TiSi2-type TiGe2, -2% biaxial strain in the (100) plane | PET-OMat-S (machine-learned potential) (remark: without LO-TO splitting) | highest zone-center phonon: 321 cm-1
Hf2PtAl3 in Cmmm, #65, on the lattice of Ti2PtAl3 | HSE (remark: without LO-TO splitting) | highest zone-center phonon: 373 cm-1
NbSnS2Se2 in P-6m2, #187, at 1.5 GPa | r²SCAN+D3(BJ) (remark: without LO-TO splitting) | highest zone-center phonon: 374 cm-1
ordered Sr0.5Ca0.5AgZnSi2 in C222, #21 | MACE-MPA-0 (machine-learned potential) (remark: without LO-TO splitting) | highest zone-center phonon: 410 cm-1
La2Pt2Zn in Immm, #71 | GGA-PBEsol (remark: without LO-TO splitting) | highest zone-center phonon: 181 cm-1
SrZn2Bi2 in P-3m1, #164 | DFT-LDA (remark: without LO-TO splitting) | highest zone-center phonon: 153 cm-1
C15 NbCr2 in Fd-3m, +1.5% biaxial strain in the (001) plane | BEEF-vdW (remark: without LO-TO splitting) | highest zone-center phonon: 401 cm-1
Ba2CaV2O8 in R-3m, #166 | PET-OMat-S+D3(BJ) (machine-learned potential) (remark: without LO-TO splitting) | highest zone-center phonon: 918 cm-1
wolframite-type GaTaO4 | GGA-PBEsol (remark: without LO-TO splitting) | highest zone-center phonon: 821 cm-1
WAu4 in R-3m, #166 | optB88-vdW (remark: without LO-TO splitting) | highest zone-center phonon: 163 cm-1
Sn3S2Se4 in P3m1, #156, +0.5% uniaxial strain along [0001] | HSE06+D3(BJ) (remark: without LO-TO splitting) | highest zone-center phonon: 339 cm-1
Na4H3F in I4/mmm, #139 | HSE (remark: without LO-TO splitting) | highest zone-center phonon: 846 cm-1
TaAu in P4/mmm | SevenNet-l3i5 (machine-learned potential) (remark: without LO-TO splitting) | highest zone-center phonon: 145 cm-1
Mn2GaB6 in R-3m, #166, on the lattice of Al2GaB6 | r²SCAN (remark: without LO-TO splitting) | highest zone-center phonon: 873 cm-1
Cd3Zn4S7 in R3m | GGA-PBEsol (remark: without LO-TO splitting) | highest zone-center phonon: 339 cm-1
InAl5Sb6 in R3, #146 | PET-OMAD-S (machine-learned potential) (remark: without LO-TO splitting) | highest zone-center phonon: 312 cm-1
Ba2SrWO6 in Fm-3m, #225 | r²SCAN (remark: without LO-TO splitting) | highest zone-center phonon: 849 cm-1
VPd2Au in P4/mmm, #123, -0.75% uniaxial strain along [100] | SevenNet-0 (machine-learned potential) (remark: without LO-TO splitting) | highest zone-center phonon: 229 cm-1
La6Sb2Se3S in C2 | GGA-PBEsol (remark: without LO-TO splitting) | highest zone-center phonon: 227 cm-1
Ti6HfTa2In3 in Cmmm, #65 | r²SCAN (remark: without LO-TO splitting) | highest zone-center phonon: 246 cm-1
Pt2Te in P63/mmc, +4.5% uniaxial strain along [1-100] | r²SCAN (remark: without LO-TO splitting) | highest zone-center phonon: 160 cm-1
SrCa2As2 in P-3m1, #164, -2.4% biaxial strain in the (0001) plane | r²SCAN+D3(BJ)-ATM (remark: without LO-TO splitting) | highest zone-center phonon: 237 cm-1
CoAl3 in Cmcm | r²SCAN (remark: without LO-TO splitting) | highest zone-center phonon: 437 cm-1
HfZr2S6 in R-3, #148 | PET-OMat-S+D3(BJ) (machine-learned potential) (remark: without LO-TO splitting) | highest zone-center phonon: 328 cm-1
ScRhCuAl in F-43m, #216 | HSE (remark: without LO-TO splitting) | highest zone-center phonon: 287 cm-1
PdSi2 in I4/mcm, #140 | GGA-PBEsol (remark: without LO-TO splitting) | highest zone-center phonon: 388 cm-1
rock-salt HfN in Fm-3m, #225, +1.8% shear strain between [001] and [110] | GGA-PBEsol (remark: without LO-TO splitting) | highest zone-center phonon: 512 cm-1
HfV2Si6 in C222, #21 | PET-OMat-S (machine-learned potential) (remark: without LO-TO splitting) | highest zone-center phonon: 415 cm-1
CaCuSn in P4/nmm, #129 | r²SCAN (remark: without LO-TO splitting) | highest zone-center phonon: 195 cm-1
Sr2GeSe3 in P-3m1, #164 | r²SCAN (remark: without LO-TO splitting) | highest zone-center phonon: 187 cm-1
In4P3Sb in R3m | optPBE-vdW (remark: without LO-TO splitting) | highest zone-center phonon: 298 cm-1
NaCuHgSnSSe3 in P1, #1 | GGA-PBEsol (remark: without LO-TO splitting) | highest zone-center phonon: 317 cm-1